When NbSeTa [P4/nmm] is calculated with optB88-vdW, the calculated band gap is 0.00 eV.